Task: estimate the hybrid DFT (HSE06) result for a free-standing 2D crystal of HfSe$_{2}$ (hafnium diselenide) (constrained to the HfS$_{2}$ lattice).
Answer: ionisation energy 5.7 eV

Task: estimate the DFT (r2SCAN) result for CdZn$_{2}$OTe$_{2}$ (#8).
Answer: ⟨d⟩ from the O site to its 4 NNs 2.133 angstrom

Q: What does PBE+D3(BJ) give for Nb$_{2}$S$_{2}$SeTe (#156) (P3m1 atomic arrangement with 27% mixed pairs)?
A: The crystal density is 6.079 g cm⁻³, the mean distance to the closest neighbouring atom is 2.549 angstrom, the lattice constant a is 3.404 angstrom and the unit cell dimension c is 24.86 angstrom.

Task: estimate the revTPSS result for ZrTe (zirconium monotelluride) (#225).
Answer: formation energy from the elements -0.6 eV/atom

Q: What does DFT (r2SCAN) give for Ge$_{5}$Si (#164) ((0001)-plane biaxial strain: -3%)?
A: The lowest optical-branch frequency at the BZ center (negative for an imaginary mode) is 47.98 cm^-1.

Q: What does WC give for NbP (niobium phosphide) (#225)?
A: The DOS within ~0.2 eV of E$_{F}$ is 0.731 states/eV per atom and the mean Fermi speed is 6.758 10⁵ m/s.

Task: estimate the DFT-PBE result for Hf$_{3}$Zr$_{3}$N$_{4}$ (#12) ([001] axis strained uniaxially by +3%).
Answer: volume per atom 15 Å3/atom

Task: estimate the DFT-PBE result for rutile GeO2 (P42/mnm) (started as Pnnm).
Answer: crystal density 5.938 g cm⁻³, mean distance to the closest neighbouring atom 1.901 angstrom, lattice constant a 4.486 angstrom, unit cell dimension c 2.908 angstrom and minimum pair distance r$_{min}$ around Ge sites 1.901 angstrom
Experimentally, it has a density of 6.239 g/cm³ (tetragonal, 298 K) and a = 4.394, c = 2.852 Å (rutile).

Task: estimate the rev-vdW-DF2 result for HgBr (mercurous bromide) (#225).
Answer: formation energy from the elements -0.3 eV/atom
Experiment gives Hg2Br2 (I4/mmm) a formation enthalpy of -49.42 kcal/mol (298 K).

Task: estimate the PET-MAD-S 1.6 (machine-learned potential) result for HfWGeSiO$_{8}$ (#2).
Answer: volume per atom 10 Å3/atom

Task: estimate the DFT-PBEsol result for CrFeB4 (P-6m2) (-1% uniaxial strain along [1-100]).
Answer: calculated electronic band gap 0.0 eV

Task: estimate the DFT (r2SCAN) result for Al$_{2}$Cu (#139) (external pressure of 12 GPa).
Answer: DOS within ~0.2 eV of E$_{F}$ 0.349 states/eV per atom